| compound | symmetry | system | method | remark | result |
|---|---|---|---|---|---|
| gas-phase dissociation SnMe3(NMe2) → SnMe2(NMe2) + CH3 | - | - | CCSD(T)//ωB97X-D3(BJ) | not checked against measurements | bond dissociation energy D_0 2.84 eV |
| β-Si3N4(0001) with 6.0 OH and 6.0 NH per nm² | - | Zr atom (bonded to 4 Cl, and to O of the surface) of intact adsorbed ZrCl4, coverage 0.67 per nm² | HSE06 ΔSCF on r2SCAN+rVV10 geometries | its lab check passed, but had no case like this; the surface is metastable, as it has a lower form; its calibration, in a metal, may not carry over; a bond of the surface opens; less sure for a transition metal in a compound | Zr 3d5/2 binding energy (referenced to the vacuum level of the adsorbate-free surface, calibrated to one measured line) 188.09 eV |
| zinc- and tungsten-codoped wurtzite AlN, with 12.5% and 4.17% of cation sites occupied, respectively | - | zero stress, one Al<sub>40</sub>Zn<sub>6</sub>W<sub>2</sub>N<sub>48</sub> special quasirandom structure (SQS) | HSE06 on r2SCAN+rVV10 geometries | this method missed its lab check | calculated band gap (counting any defect levels) 2.01 eV |
| the gas-phase protolysis NiCp2 + HBr → NiCpBr + CpH | - | - | PW6B95-D3(BJ)//ωB97X-D3(BJ) | the same calculation in ωB97M-V missed its lab check on activation energies; part of the path wasn't followed, so the barrier may be higher | enthalpy of activation at 298 K (triplet pathway, from separated reactants) 59.8 kJ mol⁻¹ |
| tetragonal SrTiO3 | I4/mcm | Mo on Ti's site, charge 0, spin 1, about C4h symmetry, nucleus: Ti with 6 O at 1.88 to 1.99 Å, 3.9 Å from the atom with the most spin, mean of 2 alike | r2SCAN on HSE06 geometries | some of the distortion may be the host's own | net spin within the atom's Voronoi cell 0.087 electrons |
| amorphous In-Ga-Zn oxide (In:Ga:Zn = 1:4:1) | - | Zn atom (bonded to 4 O; 3.97 Å from the defect) at an O vacancy holding one H (charge +1; as H on metal; the missing O was bonded to 2 Ga and 1 Zn; nearest metals Zn at 1.6 Å, Ga at 1.7 Å, Ga at 3.1 Å, Ga at 3.1 Å and Ga at 3.3 Å) | HSE06 on r2SCAN geometries | such values missed their lab check; a learned potential made the glass | electric quadrupole interaction constant C_Q(⁶⁷Zn) 23.1 MHz |
| N substituting for O near the a-HfO<sub>2</sub>/a-InGa<sub>3</sub>Zn<sub>2</sub>O<sub>8</sub> interface | - | 1.9 Å into the amorphous HfO2 from interface 1, at a site bonded to 3 Hf + 1 Zn, Fermi level at the VBM of amorphous InGa3Zn2O8, against N2 molecules and O2 molecules | HSE06 | one site in one model; includes a wider rearrangement of the stack; not converged with the cell's size; not checked against measurements | formation energy (q = +5) -8.40 eV; formation energy (q = +4) -6.45 eV; formation energy (q = +3) -3.37 eV |
| amorphous indium zinc oxide with an atomic In:Zn ratio of 1:1 | - | In atom (with a share of the trapped electrons; neighbours O at 2.13, 2.18, 2.18 and 2.31 Å; nearest metal In at 2.78 Å; 2.52 Å from the defect) at interstitial H (charge -1; as a hydroxyl; nearest metals In at 2.5 Å, In at 2.5 Å, In at 2.7 Å, Zn at 2.8 Å and In at 2.9 Å) | r2SCAN ΔSCF | not checked against measurements; a learned potential made the glass; it may ionize in a larger cell; metals trap two of the electrons, and in HSE06 such forms are almost never as stable as charge +1; without the cell's charged background, about 0.2 eV higher per unit of positive charge | In 3d core-level binding energy shift relative to the In average in the defect-free film -0.34 eV |
| bare Ir(111) | - | Cl atom (bonded to W) of intact adsorbed WOCl4, coverage 0.98 per nm² | r2SCAN on r2SCAN+rVV10 geometries | partly dissociated, with a bond stretched by over 18%; at best metastable, as a reacted form is lower | ground-state partial charge on Cl from Bader analysis -0.48 e |
| Ru(0001) (clean) | - | band of the C-O stretch of CO bonded to W (the higher in wavenumber of 2 such; one mode per cell) at the reacting site after the step W(CO)5* → W(CO)4* + CO* (earlier: W(CO)6 dissociates at its bond to CO), supercell cross-section 1.0 nm² | r2SCAN+rVV10 | such values missed their lab check in r2SCAN+rVV10; the product may have lower forms | harmonic vibrational frequency 2100 cm^-1 |
| SiH<sub>3</sub>CH<sub>3</sub>* → SiH<sub>2</sub>CH<sub>3</sub>* + H* on Co/Si-terminated CoSi(100) with 2.6 acac per nm² | - | 1.56 nm² cell, acac: acetylacetonate | optB88-vdW//rev-vdW-DF2 | the same calculation in rev-vdW-DF2 missed its lab check on clean surfaces' barriers; it binds differently on the clean surface; the clean surface's cell may differ in width; the top lies below the separated reactants or products | coverage-induced shift of the transition-state energy from its clean-surface value, both relative to the gas phase 0.55 eV |
| Zn substituting for Al near the a-Al<sub>2</sub>O<sub>3</sub>/a-InGaZn<sub>4</sub>O<sub>7</sub> interface | - | z = 5.1 Å into a-Al<sub>2</sub>O<sub>3</sub> (z = 0 at interface 2), bonding neighbors: 5 O | HSE06 | one site in one model; a metastable level; this method missed its lab check | ε(0/-1) − E<sub>VBM</sub>, a-InGaZn<sub>4</sub>O<sub>7</sub> 1.05 eV; thermodynamic transition level (0/-1), energy below the conduction band minimum of amorphous InGaZn<sub>4</sub>O<sub>7</sub> 1.43 eV; ε(0/-1) − E<sub>VBM</sub>, a-Al<sub>2</sub>O<sub>3</sub> 0.86 eV; thermodynamic transition level (0/-1), energy below the conduction band minimum of amorphous Al<sub>2</sub>O<sub>3</sub> 4.58 eV |
| wurtzite AlN | P63mc | Ca on Al's site next to Zr on Al's site, charge -1, spin 1/2, about Cs symmetry, nucleus: Al with 4 N at 1.84 to 1.90 Å, 3.21 Å from the atom with the most spin, mean of 2 alike | r2SCAN on HSE06 geometries | the sign means little, as η is near 1 | e²qQ/h of ²⁷Al 2.24 MHz |
| Rh(111) (clean surface) | - | W atom (in Cl2OW; bonded to O and 2 Cl, and to 2 Rh of the surface) of reacted WOCl4 (split into Cl2OW (on Rh) and 2 × Cl (on Rh)), surface coverage 1.01 nm⁻² | RPBE ΔSCF on r2SCAN+rVV10 geometries | its lab check passed, but had no case like this; its calibration, in a metal, may not carry over; other products may be lower; less sure for a transition metal in a compound | W 4f7/2 core-level binding energy (CLBE, Fermi-level reference, aligned to one measured peak) 32.74 eV |
| hydroxylated rutile SnO2(110), with 4.7 terminal OH and 4.7 bridging OH per nm² | - | ordered monolayer of the aminosilane C14H16F17NSi (O-H* + R-SiMe2(NMe2) → O-SiMe2R* + HNMe2, R = 1H,1H,2H,2H-perfluorodecyl), 2.33 molecules per nm², 1 per cell | r2SCAN+rVV10 on rev-vdW-DF2 geometries | this kind of calculation missed its lab check; sensitive to the slab's thickness; such changes were mostly too negative | work function change upon coating (vacuum level shift, no band bending) 0.53 eV |
| beta-gallium oxide | C2/m | vacancy–fluorine complex (V<sub>Ga</sub>–F<sub>O</sub>), CN(Ga site) = 4 O at 1.84 Å on average, CN(O site) = 3 Ga at 1.91 Å on average, total moment 1 μ_B in the -1 charge state and 0 μ_B in the -2 charge state, using the metastable structure of the -1 charge state | HSE06 | - | (1-/2-) defect level above the top of the valence band 1.54 eV; (1-/2-) defect level below the bottom of the conduction band 2.67 eV |
| zinc-blende gallium phosphide | - | silicon on the phosphorus site (Si<sub>P</sub>), charge 0, spin 1/2, about Cs symmetry, nucleus: Ga with 1 Si at 2.36 Å and 3 P at 2.36 to 2.38 Å, 2.36 Å from the atom with the most spin | PBEsol on HSE06 geometries | probably depends on the cell's size; sensitive to the k-mesh | net spin within the atom's Voronoi cell 0.002 electrons |
| amorphous mixed oxide of indium, gallium and zinc in the atomic proportions 3:2:1 | - | O atom (bonded to 2 In, 1 Ga and 1 Zn; 3.73 Å from the defect) at an O vacancy holding two H (charge 0; as two H on metals; the missing O was bonded to 2 In and 2 Ga; nearest metals Ga at 1.6 Å, Ga at 1.9 Å, In at 2.9 Å, In at 3.4 Å and In at 3.5 Å) | HSE06 on r2SCAN geometries | such values missed their lab check; a learned potential made the glass; includes a lasting rearrangement of the glass | C_Q (e²qQ/h) of ¹⁷O -1.89 MHz |
| the gas-phase dissociative electron attachment e⁻ + CoCp(CO)(py) → Co(CO)(py)⁻ + Cp | - | py: pyridine | ωB97M-V//ωB97X-D3(BJ) | not checked against measurements; a ground state's spin is unsure; spin-contaminated | thermochemical threshold at 0 K 2.21 eV |
| the reaction SiI2OH* → SiIOH* + I* on Si-terminated hexagonal MoSi2(10-11) | - | - | rev-vdW-DF2 | not checked against measurements; the surface itself rearranges | ΔE of reaction with adsorbates at infinite separation -0.66 eV |
| Si vacancy near the SiO<sub>2</sub>/relaxed Si<sub>0.75</sub>Ge<sub>0.25</sub>(001) interface | - | interface 1, 3.8 Å into the Si<sub>0.75</sub>Ge<sub>0.25</sub> layer, first shell 1 Ge + 3 Si, E<sub>F</sub> at the VBM (Si<sub>0.75</sub>Ge<sub>0.25</sub>), μ_Si from elemental Si | HISS | one site in one model; includes a wider rearrangement of the stack; the defect moves or rebonds away from this site; not converged with the cell's size; not checked against measurements | formation energy (q = -1) 4.05 eV |
| amorphous indium zinc oxide with an atomic In:Zn ratio of 1:2 | - | O atom (neighbours Zn at 1.95 Å (which has 4 O), In at 2.02 Å (5 O), In at 2.04 Å (4 O); 2.39 Å from the defect) at an O vacancy (charge +2; the missing O was bonded to 3 In and 1 Zn; nearest metals In at 2.3 Å, Zn at 2.5 Å, In at 2.7 Å, In at 3.2 Å and In at 3.3 Å) | LAK with a full core hole on r2SCAN geometries | such values missed their lab check; a learned potential made the glass | O K-edge absorption onset shift relative to the same atom without the defect -0.05 eV; shift of the intensity-weighted mean energy of the O K-edge absorption vs. the same atom with the defect absent -0.17 eV |
| beryllium- and silicon-codoped wurtzite AlN, with 25% and 25% of cation sites occupied, respectively | - | zero pressure, single Al<sub>24</sub>Be<sub>12</sub>Si<sub>12</sub>N<sub>48</sub> SQS realization, uniform (no nucleation or domain walls) switching through the layered hexagonal structure | r2SCAN+rVV10 | this method missed its lab check; real films switch at far lower fields | E<sub>c</sub> (intrinsic, max. path slope, forward) 40.6 MV/cm; homogeneous-switching coercive field from the path's steepest slope, backward 40.6 MV/cm |
| hexagonal lanthanum oxide | P-3m1 | vacancy–scandium complex (V<sub>La</sub>–Sc<sub>La</sub>), in the lowest-energy configuration along its migration path | DD-r2SCAN | a rival form or path lies close; not checked against measurements | relaxation volume at charge -3, Fermi level at the top of the valence band 1.2 Å^3; relaxation volume in charge state -3 with the Fermi level at the conduction band minimum -0.2 Å^3 |
| amorphous mixed oxide of indium, gallium and zinc in the atomic proportions 5:1:6 | - | O atom (bonded to 2 In and 1 Zn; 3.95 Å from the defect) at interstitial H (charge -1; as H on metal; nearest metals Zn at 1.7 Å, In at 1.9 Å, Zn at 2.2 Å, Zn at 3.3 Å and Zn at 3.3 Å) | r2SCAN | not checked against measurements; a learned potential made the glass; usually not the lowest form at this charge; without the cell's charged background, about 0.2 eV higher per unit of positive charge; with the core hole its sign may differ | initial-state chemical shift of the O 1s binding energy from its mean in the defect-free film -0.47 eV; initial-state ΔBE(O 1s) vs. the same atom without the defect -0.18 eV |
| hydrogen-terminated InN(0001) surface | - | reaction NH2(g) + H* → NH3(g) (abstraction by a radical) at a surface In atom, H on 3 of every 4 surface atoms, 1.30 nm² slab cell | r2SCAN+rVV10 | this method missed its lab check on barriers; no saddle was found | activation barrier relative to the start of the reaction pathway 0.00 eV |
| H-covered 4H-SiC(0001) with bilayer steps | - | reaction AlCH3(g) + H* → AlH(CH3)* (insertion in a surface bond) at a surface C atom at a step's edge, 2.62 nm² cell | transition-state theory on rev-vdW-DF2//r2SCAN+rVV10 | not checked against measurements; a barrierless path may exist | base-10 logarithm of the per-site rate (s⁻¹, per free site) of barrier crossing from the gas at 1 Torr and 1100 °C 0.0; base-10 logarithm of the per-site rate (s⁻¹, per free site) of barrier crossing from the gas at 1 Torr and 1350 °C 0.6; base-10 logarithm of the per-site rate (s⁻¹, per free site) of barrier crossing from the gas at 1 Torr and 1600 °C 1.1 |
| amorphous SiO<sub>2</sub> on an amorphous InGaZnO<sub>4</sub> substrate | - | Ga atom (bonded to 4 O at 1.83 to 1.90 Å; 2.4 Å from the defect's centre; 6.0 Å into the amorphous InGaZnO4 from the other interface) at an O vacancy with added H (charge +3; 6.3 Å into the amorphous InGaZnO4 from the interface) in a stack | PBEsol ΔSCF on HSE06 geometries | atoms' shifts narrowly missed their lab check; one small model of the interface; includes a wider rearrangement of the stack; an unsure alignment; atoms move off their sites; the passivant doesn't stay bonded at the defect | Ga 2p core-level shift relative to the same atom in the defect-free structure 0.83 eV; Ga 2p core-level shift in the initial-state approximation, with respect to the same atom in the absence of the defect 0.80 eV; core-hole screening contribution to the Ga 2p shift with respect to the same atom in the absence of the defect 0.03 eV |
| monoclinic zirconia | P2<sub>1</sub>/c | silicon–magnesium complex (Si<sub>Zr</sub>–Mg<sub>Zr</sub>), charge -1, spin 1/2, about C1 symmetry, nucleus: O with 1 Si at 1.60 Å, 1 Zr at 2.10 Å and 1 Mg at 2.18 Å, 2.7 Å from the atom with the most spin | HSE06 | this charge is never the stable one | smallest-magnitude principal value of the ¹⁷O hyperfine tensor -0.44 MHz; intermediate-magnitude principal value of the ¹⁷O hyperfine tensor -0.59 MHz; largest-magnitude principal value of the ¹⁷O hyperfine tensor -15.6 MHz; core contribution to the ¹⁷O Fermi contact term 3.90 MHz |
| Cr_1 on Hf(0001) | - | - | PBEsol | the same calculation in r2SCAN+rVV10 missed its lab check on barriers | lowest-barrier direction's hop activation energy 0.049 eV |
| aminated monoclinic HfO2(001), with 3.8 bridging NH2 and 3.8 bridging OH per nm² | - | C atom (in C6H18HfN3; bonded to 3 H and N; one of 6 alike) of the adsorbed product of the step N-H* + Hf(NMe2)4 → N-Hf(NMe2)3* + HNMe2, coverage 0.95 per nm² | HSE06 ΔSCF on r2SCAN+rVV10 geometries | not checked against measurements; the surface is metastable, as it has a lower form; the product may have lower forms | C 1s core-level shift (CLS) vs. C bonded to 3 H and N in gas-phase TDMAH, averaged over 8 such atoms -1.15 eV |
| dissociation of adsorbed CHNH into CNH* and H* on Al-terminated Ni<sub>2</sub>Al<sub>3</sub>(10-11) | - | - | harmonic transition-state theory on optB88-vdW//rev-vdW-DF2 | the same calculation in rev-vdW-DF2 missed its lab check on barriers | log10 of the rate constant of the forward reaction in s⁻¹ at 200 °C -6.6; log10 of the rate constant of the forward reaction in s⁻¹ at 300 °C -3.0; log10 of the rate constant of the forward reaction in s⁻¹ at 400 °C -0.5; base-10 logarithm of the per-site reverse rate constant in s⁻¹ at 300 °C and unit coverages 2.7 |